Simulation summary

Calculations on an interstitial copper atom neighboring aluminum incorporated on the hafnium sublattice in m-hafnium(IV) oxide (most favourable atomic arrangement for each defect charge) with DD-r2SCAN (remark: not checked against measurements) yield a lowest principal value of the elastic dipole (positive if it expands the crystal) (charge +2, Fermi level at the valence band top) of -6.8 eV, a middle principal value of the elastic dipole (positive if it expands the crystal) (charge +2, Fermi level at the valence band top) of 1.7 eV and a highest principal value of the elastic dipole (positive if it expands the crystal) (charge +2, Fermi level at the valence band top) of 5.3 eV.

Calculations on the reaction O-SiH(NMe2)(OH)* + H2O → O-SiH(OH)2* + HNMe2 (co-reactant's ligand exchange; following O-H* + SiH(NMe2)3 → O-SiH(NMe2)2* + HNMe2 and then O-SiH(NMe2)2* + H2O → O-SiH(NMe2)(OH)* + HNMe2; the grafted Si is bonded to one O of the surface) on α-cristobalite SiO2(101) with a single-silanol surface concentration of 4.9 × 10¹⁴ cm⁻² (1.63 nm² supercell) with r2SCAN+rVV10 yield a length of the new Si-O bond in the product of 1.67 Å and a length of the new H-O bond in the product of 0.97 Å.